DFT results

Compound  Space group  Case  Functional  Remark  Result
β-silicon nitride  -  Os substituting for Si, overall spin moment 2 μB when the defect charge is -4, 1 μB when it is -5, metastable arrangement when it is -4  DD-r2SCAN  one charge is never the lowest (negative U); an unsure charge correction  mass-weighted displacement ΔQ between the charge states (-4/-5) 1.62 amu^½ Å; largest displacement of an atom between the charge states (-4/-5) 0.10 Å
Pbcn TiO2 (110) slab model (α-PbO2 prototype, 6 cation layers, no substrate)  -  Miller indices referred to a 4.5 × 5.5 × 4.9 Å cell, clean surface  r2SCAN+rVV10  not checked against measurements; these methods wrongly put other TiO2 phases below rutile  energy relative to the bulk rutile (P42/mnm) phase 228.3 meV per cation; energy of the crystal that it was cut from relative to the bulk rutile (P42/mnm) phase -26.6 meV per cation
α-MoSi2  I4/mmm  Ni on Mo's site  DFT (r2SCAN)  not checked against measurements  lowest principal value of the elastic dipole (positive if it expands the crystal) -5.2 eV; middle principal value of the elastic dipole (positive if it expands the crystal) -2.7 eV; highest principal value of the elastic dipole (positive if it expands the crystal) -2.7 eV
defect of charge +2 consisting of holes self-trapped as a peroxide in non-crystalline Ga2O3  -  in the few-Å vicinity of a VBM O atom, initially threefold coordinated by Ga (1.78, 1.92, 1.94 Å)  hybrid DFT (HSE06)  a learned potential made the glass; not checked against measurements, and a related check on crystals missed; a single hole may be bound too weakly; one site in one model; a lower form of another sort isn't counted  effective correlation energy U -1.31 eV
amorphous InGaZnO_x (In/Ga/Zn molar ratio 2/1/1)  -  O atom (bonded to 4 In; 3.77 Å from the defect) at interstitial H (charge +1; as a hydroxyl; nearest metals Zn at 2.4 Å, Ga at 2.5 Å, In at 2.6 Å, In at 2.7 Å and In at 2.7 Å)  DFT (r2SCAN)  not checked against measurements; a learned potential made the glass; without the cell's charged background, about 0.2 eV higher per unit of positive charge; with the core hole its sign may differ  initial-state O 1s binding-energy shift (relative to its element's mean in the defect-free film) 0.10 eV; initial-state O 1s binding-energy shift (relative to the same atom without the defect) 0.22 eV
anatase TiO2:Gd,H (1 Gd replacing Ti, 1 interstitial H, 8-formula-unit cell)  -  relaxed to zero stress, lowest-energy configuration sampled, SG P1  r2SCAN+rVV10  not checked against measurements  mean bond length of Ti 1.940 Å; shortest bond of Ti 1.837 Å; effective coordination number of Ti 5.7; largest displacement of Ti from its ideal site 0.30 Å; mean bond length of Gd 2.246 Å; shortest bond of Gd 2.154 Å
fluorite-type PtIn2  -  at the r2SCAN equilibrium geometry  PBEsol + Boltzmann transport with a constant mean free path  not checked against measurements  transverse orbital magnetoresistance Δρ/ρ (averaged over three axes, with field times mean free path at 100 T nm) 0.45 %; transverse orbital magnetoresistance Δρ/ρ (averaged over three axes, with field times mean free path at 1000 T nm) 17 %; longitudinal orbital magnetoresistance Δρ/ρ (averaged over three axes, with field times mean free path at 100 T nm) 0.23 %; longitudinal orbital magnetoresistance Δρ/ρ (averaged over three axes, with field times mean free path at 1000 T nm) 10 %
metal-insulator-metal stack (amorphous Al2O3, Mo(110) electrodes, O excess of 6.2 atoms/nm²)  -  Mo atom (bonded to 1 H at 1.89 Å, 1 O at 2.14 Å and 6 Mo at 2.61 to 3.21 Å; bonded to the added H; in the electrode's outer plane) at interstitial H (1.1 Å outside the electrode's outer plane) in a stack  DFT (r2SCAN)  one small model of the interface; the stack has a lower, rebuilt form  Bader charge of Mo (ground state) 0.39 e
TiAl3  I4/mmm  Cl trapped at a vacancy of Al, the lowest of the inequivalent Al sites  r2SCAN+rVV10 on rescaled r2SCAN geometries  not checked against measurements  log10 of the vacancies per host atom needed to trap half of the Cl (100 °C) -68.6; log10 of the vacancies per host atom needed to trap half of the Cl (400 °C) -38.2; log10 of the vacancies per host atom needed to trap half of the Cl (800 °C) -24.2
NH3 adsorbed on the clean Ag(111) surface  -  molecular adsorption, coverage 0.87 nm⁻²  rev-vdW-DF2  -  shortest bond from adsorbate N to surface Ag 2.40 Å
amorphous SiOCN network in which 11% of the atoms are hydrogen (simulation cell Si40O40N18C10H14)  -  one NO molecule, most stable site in a single supercell, center 2.82 Å from the nearest unperturbed host atom, shortest guest–host distance d(O–H) = 2.72 Å, static  r2SCAN+rVV10  the glass is a bond-switching model; the search can miss sites where the gas takes an electron or reacts  harmonic wavenumber of the guest with the glass held still (highest mode) 1980 cm-1; harmonic wavenumber of the guest with the glass held still (2nd highest mode) 130 cm-1; harmonic wavenumber of the guest with the glass held still (3rd highest mode) 80 cm-1; harmonic wavenumber of the guest with the glass held still (4th highest mode) 60 cm-1; harmonic wavenumber of the guest with the glass held still (5th highest mode) 50 cm-1
isolated slab with 6 metal-atom layers built from bulk P42/nmc ZrO2 in the (110) orientation  -  Miller indices based on a 3.6 × 3.6 × 5.2 Å unit cell, each surface carrying 2 extra O in peroxide form per 26 Å² cell  r2SCAN+rVV10  not checked against measurements; the k-mesh can miss a band edge  electron affinity (from the bulk band edge, mean of both faces) 3.85 eV
amorphous InGaZnO_x (In/Ga/Zn molar ratio 2/3/1)  -  O atom (bonded to 1 In and 2 Ga; 2.60 Å from the defect) at an O vacancy (charge 0; the missing O was bonded to 1 In and 2 Ga; nearest metals Ga at 1.4 Å, Ga at 1.7 Å, In at 2.3 Å, Ga at 3.5 Å and Zn at 3.6 Å)  LAK on r2SCAN geometries  such values missed their lab check; a learned potential made the glass  quadrupole coupling C_Q of ¹⁷O 5.26 MHz
methylated amorphous SiO2 as a model for SiOCH, with 2.8 Si–CH3 nm⁻² and 1.4 OH nm⁻²  -  reaction O-H* + RuCp2 → O-Ru(C5H5)* + CpH (RuCp2 = bis(cyclopentadienyl)ruthenium) at a full inhibitor layer of butylphosphonic acid (bound by BuPO3H2 + OH* → PC4H10O3* + H2O; 0.7 per nm²), cell footprint 1.45 nm², gas pressure set to 10 Pa  transition-state theory on HSE06-D3(BJ)//r2SCAN+rVV10  not checked against measurements; one patch of a glass that a learned potential made; the slab may have a lower form; with estimated vibrations  log10 of the rate constant of the reaction from the adsorbed state in s⁻¹ (250 °C) -13.7
reaction Mo((CH3)3CN)(N(CH3)2)2* → Mo((CH3)3CN)(N(CH3)2)* + N(CH3)2* on Mo(111)  -  -  rev-vdW-DF2  -  Mo-N distance in the transition state (breaking bond) 2.67 Å; magnitude of the transition state's imaginary frequency (rigid slab) 72 cm-1; net Bader charge on the adsorbate in the transition state -1.24 e; zero-point correction to the forward barrier -0.06 eV
bond scission of adsorbed SiHF3 that gives SiF3* and H* on rhodium (211)  -  -  harmonic transition-state theory on RPBE//rev-vdW-DF2  the path may rise further; it probably has a faster way to split; only an estimate, as no saddle converged; the reactant is unbound in this method, so this means little  log10 of the forward rate constant in s⁻¹ (200 °C) 12.6; log10 of the forward rate constant in s⁻¹ (300 °C) 12.5; log10 of the forward rate constant in s⁻¹ (400 °C) 12.5